HSE06 gives an O atom (bonded to 2 Si at 1.63 to 1.64 Å with an angle of 133°; 2.5 Å from the defect's centre; 2.8 Å into the amorphous SiO2 from the interface) at an O vacancy (charge 0; 2.6 Å into the amorphous SiO2 from the interface) in a stack of SiO2 on Si(001) under 1.5% biaxial tension (remark: one small model of the interface) an IAO atomic charge of oxygen in the electronic ground state of -0.92 e.

HSE06 gives an O atom (bonded to 3 Hf at 2.05 to 2.08 Å; 4.7 Å into the amorphous HfO2 from the interface) in a stack of amorphous HfO2 on amorphous SiO2 (remark: one small model of the interface) an IAO atomic charge of oxygen in the electronic ground state of -0.74 e.

HSE06 on HSE06+D3(BJ) geometries predicts that an O atom (bonded to 2 Al at 1.71 to 1.87 Å with an angle of 90°; 0.0 Å from the defect's centre; 1.3 Å into the amorphous Al2O3 from the interface) at an O dangling bond (backed by one Al) (charge -1; 1.3 Å into the amorphous Al2O3 from the interface) in a stack of amorphous Al2O3 on monolayer MoS2 (remark: one small model of the interface) has an IAO atomic charge of oxygen in the electronic ground state of -1.00 e.

HSE06 gives an O atom (bonded to 2 Si at 1.61 to 1.62 Å with an angle of 125°; 1.3 Å into the amorphous SiO2 from the interface) in a stack of amorphous Al2O3 on amorphous SiO2 (remark: one small model of the interface) an IAO atomic charge of oxygen in the electronic ground state of -0.90 e.

HSE06 predicts that an O atom (bonded to 1 Si at 1.60 Å and 1 Zr at 2.06 Å with an angle of 103°; 2.6 Å from the defect's centre; 0.9 Å into the amorphous SiO2 from the interface) at interstitial H (charge -1; 1.1 Å into the orthorhombic Hf0.5Zr0.5O2 from the interface) in a stack of o-Hf0.5Zr0.5O2(100) on a-SiO2 (remark: one small model of the interface; the alloy is an ordered stand-in) has an IAO atomic charge of oxygen in the electronic ground state of -0.88 e.

HSE06 gives an O atom (bonded to 2 Al at 1.75 to 1.77 Å and 1 Ga at 2.17 Å; 4.9 Å from the defect's centre; 1.8 Å into the amorphous Al2O3 from the interface) at an O vacancy (charge 0; 2.8 Å into the amorphous In3GaZn2O8 from the interface) in a stack of amorphous Al2O3/amorphous In3GaZn2O8 heterostructure (remark: one small model of the interface; includes a wider rearrangement of the stack) an IAO atomic charge of oxygen in the electronic ground state of -0.89 e.

HSE06 gives an O atom (bonded to 2 Si at 1.62 to 1.64 Å with an angle of 154°; 6.2 Å into the amorphous SiO2 from the interface) in a stack of amorphous-SiO2/β-Ga2O3(-201) stack (remark: one small model of the interface) an IAO atomic charge of oxygen in the electronic ground state of -0.91 e.

HSE06 gives an O atom (bonded to 3 Hf at 2.06 to 2.15 Å; 0.7 Å into the amorphous HfO2 from the interface) in a stack of amorphous HfO2/amorphous Al2O3 heterostructure (remark: one small model of the interface) an IAO atomic charge of oxygen in the electronic ground state of -0.76 e.

HSE06 predicts that an O atom (bonded to 1 Ga at 1.88 Å, 2 Zn at 2.04 to 2.06 Å and 1 In at 2.32 Å; 6.6 Å into the amorphous InGaZnO4 from the interface) in a stack of amorphous Al2O3/amorphous InGaZnO4 heterostructure (remark: one small model of the interface) has an IAO atomic charge of oxygen in the electronic ground state of -1.03 e.

HSE06 predicts that an O atom (bonded to 2 Ga at 1.90 Å and 1 Hf at 2.08 Å; at the interface) in a stack of HfO2/Ga-terminated GaAs(001) (remark: one small model of the interface) has an IAO atomic charge of oxygen in the electronic ground state of -0.77 e.

HSE06 predicts that an O atom (bonded to 4 Zn at 1.91 to 2.10 Å; 6.5 Å into the amorphous InGaZn4O7 from the interface) in a stack of amorphous Al2O3/amorphous InGaZn4O7 heterostructure (remark: one small model of the interface) has an IAO atomic charge of oxygen in the electronic ground state of -1.39 e.

HSE06 predicts that an O atom (bonded to 2 Al at 1.79 to 1.86 Å and 1 Zr at 2.06 Å; 2.9 Å from the defect's centre; 1.0 Å into the amorphous Al2O3 from the interface) at interstitial H (charge +1; at the interface) in a stack of amorphous ZrO2/amorphous Al2O3 heterostructure (remark: one small model of the interface) has an IAO atomic charge of oxygen in the electronic ground state of -0.86 e.

HSE06 gives an O atom (bonded to 3 Al at 1.75 to 1.80 Å; 5.2 Å into the amorphous Al2O3 from the interface) in a stack of Al2O3 on (110)-oriented In0.5Ga0.5As (remark: one small model of the interface; the alloy is an ordered stand-in) an IAO atomic charge of oxygen in the electronic ground state of -0.92 e.

HSE06 predicts that an O atom (bonded to 3 Hf at 1.96 to 2.19 Å; 2.2 Å into the amorphous HfO2 from the interface) in a stack of HfO2/Si(001) stack (remark: one small model of the interface) has an IAO atomic charge of oxygen in the electronic ground state of -0.72 e.

HSE06 predicts that an O atom (bonded to 1 H at 0.97 Å and 1 Si at 1.65 Å with an angle of 112°; bonded to the added H; 3.1 Å into the amorphous SiO2 from the interface at the Si face (0001) of 4H-SiC) at interstitial H (charge +1; 3.8 Å into the amorphous SiO2 from the interface at the Si face (0001) of 4H-SiC) in a stack of SiO2 on the polar planes of SiC (4H polytype) (remark: one small model of the interface; a bond of the stack has broken) has an IAO atomic charge of oxygen in the electronic ground state of -0.81 e.

HSE06 gives an O atom (bonded to 2 Al at 1.82 to 1.90 Å and 1 Ga at 1.90 Å; 1.0 Å into the amorphous Al2O3 from the interface at the Ga face (0001) of GaN) in a stack of Al2O3 on (0001)-oriented GaN (remark: one small model of the interface; the glass has partly ordered) an IAO atomic charge of oxygen in the electronic ground state of -0.82 e.

HSE06 predicts that an O atom (bonded to 1 H at 0.97 Å, 1 Si at 1.65 Å and 1 In at 2.30 Å; bonded to the added H; 1.0 Å into the amorphous SiO2 from the interface) at interstitial H (charge +1; 1.8 Å into the amorphous SiO2 from the interface) in a stack of amorphous SiO2/amorphous InGaZnO4 heterostructure (remark: one small model of the interface; includes a wider rearrangement of the stack) has an IAO atomic charge of oxygen in the electronic ground state of -0.78 e.

HSE06 predicts that an O atom (bonded to 1 Si at 1.57 Å and 1 Zr at 2.01 Å with an angle of 125°; 0.2 Å into the amorphous ZrO2 from the SiO2/ZrO2 interface nearest the channel's upper face) in a stack of ZrO2/SiO2 (IL)/Si(001) (remark: one small model of the interface) has an IAO atomic charge of oxygen in the electronic ground state of -0.86 e.

HSE06 predicts that an O atom (bonded to 2 Si at 1.63 to 1.67 Å with an angle of 127°; 3.2 Å from the defect's centre; 0.9 Å into the amorphous SiO2 from the interface) at a Si dangling bond (backed by two Si and one Ge) (charge 0; spin moment 1 μB; 0.9 Å into the Si0.75Ge0.25 from the interface) in a stack of SiO2 on Si0.75Ge0.25(110) pseudomorphic to Si (remark: one small model of the interface) has an IAO atomic charge of oxygen in the electronic ground state of -0.90 e.

HSE06 gives an O atom (bonded to 2 Si at 1.62 to 1.64 Å with an angle of 142°; 2.6 Å into the amorphous SiO2 from the Si/SiO2 interface at the channel's lower face) in a stack of Hf0.5Zr0.5O2/SiO2 (IL)/Si(001) (remark: one small model of the interface) an IAO atomic charge of oxygen in the electronic ground state of -0.93 e.

HSE06 gives an O atom (bonded to 4 Hf at 2.04 to 2.25 Å; 4.5 Å into the amorphous HfO2 from the SiO2/HfO2 interface nearest the channel's upper face) in a stack of HfO2 on Si(001) with a nitrided SiO2 interfacial layer (remark: one small model of the interface) an IAO atomic charge of oxygen in the electronic ground state of -0.74 e.

HSE06 gives an O atom (bonded to 1 C at 1.46 Å and 2 Al at 1.88 to 1.90 Å; 0.4 Å into the amorphous Al2O3 from the interface at the C face (000-1) of 4H-SiC) in a stack of Al2O3 on 4H-SiC(0001) (remark: one small model of the interface) an IAO atomic charge of oxygen in the electronic ground state of -0.62 e.

HSE06 predicts that an O atom (bonded to 3 Hf at 1.99 to 2.61 Å and 1 Ag at 2.35 Å; bonded to the added Ag; 1.2 Å into the amorphous HfO2 from the interface) at interstitial Ag (charge +1; 0.5 Å into the amorphous In3GaZn2O8 from the interface) in a stack of amorphous HfO2/amorphous In3GaZn2O8 heterostructure (remark: one small model of the interface; includes a wider rearrangement of the stack; atoms move off their sites) has an IAO atomic charge of oxygen in the electronic ground state of -0.83 e.

HSE06 gives an O atom (bonded to 2 Si at 1.63 to 1.65 Å with an angle of 121°; 3.4 Å from the defect's centre; 1.8 Å into the Si from the interface) at a Si dangling bond (backed by three Si, a model of the Pb1 centre) (charge 0; spin moment 1 μB; 1.1 Å into the Si from the interface) in a stack of Si4O5N2/Si(001) stack (remark: one small model of the interface) an IAO atomic charge of oxygen in the electronic ground state of -0.92 e.

HSE06 gives an O atom (bonded to 4 Al at 1.79 to 2.14 Å; 3.9 Å into the amorphous Al2O3 from the interface) in a stack of Al2O3/Si(001) stack (remark: one small model of the interface) an IAO atomic charge of oxygen in the electronic ground state of -0.87 e.

HSE06 on HSE06+D3(BJ) geometries predicts that an O atom (bonded to 3 Hf at 1.96 to 2.19 Å; 2.3 Å from the defect's centre; 1.7 Å into the amorphous HfO2 from the interface) at an O vacancy (charge +2; 2.1 Å into the amorphous HfO2 from the interface) in a stack of amorphous HfO2 on monolayer MoS2 (remark: one small model of the interface) has an IAO atomic charge of oxygen in the electronic ground state of -0.76 e.

HSE06 predicts that an O atom (bonded to 1 Si at 1.59 Å and 1 Y at 2.17 Å with an angle of 139°; 0.5 Å into the amorphous SiO2 from the interface) in a stack of amorphous Y2O3/amorphous SiO2 heterostructure (remark: one small model of the interface) has an IAO atomic charge of oxygen in the electronic ground state of -0.91 e.

HSE06 gives an O atom (bonded to 4 In at 2.19 to 2.26 Å; 5.6 Å into the amorphous In2O3 from the interface) in a stack of amorphous HfO2/amorphous In2O3 heterostructure (remark: one small model of the interface) an IAO atomic charge of oxygen in the electronic ground state of -0.84 e.

HSE06 predicts that an O atom (bonded to 3 La at 2.29 to 2.63 Å; 2.4 Å into the amorphous La2O3 from the interface) in a stack of amorphous La2O3/amorphous SiO2 heterostructure (remark: one small model of the interface) has an IAO atomic charge of oxygen in the electronic ground state of -0.80 e.

HSE06 predicts that an O atom (bonded to 3 Hf at 2.10 to 2.12 Å; 1.7 Å into the amorphous HfO2 from the interface) in a stack of amorphous HfO2 on amorphous InGa3Zn2O8 (remark: one small model of the interface) has an IAO atomic charge of oxygen in the electronic ground state of -0.78 e.

HSE06 predicts that an O atom (bonded to 3 Al at 1.78 to 2.00 Å; 6.4 Å from the defect's centre; 5.0 Å into the amorphous Al2O3 from the interface at the Ga face (0001) of Al0.25Ga0.75N) at an O vacancy (charge 0; 3.2 Å into the amorphous Al2O3 from the interface at the N face (000-1) of Al0.25Ga0.75N) in a stack of Al2O3 on (0001)-oriented Al0.25Ga0.75N (remark: one small model of the interface; the glass has partly ordered) has an IAO atomic charge of oxygen in the electronic ground state of -0.90 e.

HSE06 on HSE06+D3(BJ) geometries gives an O atom (bonded to 2 Hf at 1.93 to 1.99 Å with an angle of 109°; 0.0 Å from the defect's centre; 1.5 Å into the amorphous HfO2 from the interface) at an O dangling bond (backed by two Hf) (charge -1; 1.5 Å into the amorphous HfO2 from the interface) in a stack of single-layer WSe2 with an amorphous HfO2 overlayer (remark: one small model of the interface) an IAO atomic charge of oxygen in the electronic ground state of -0.73 e.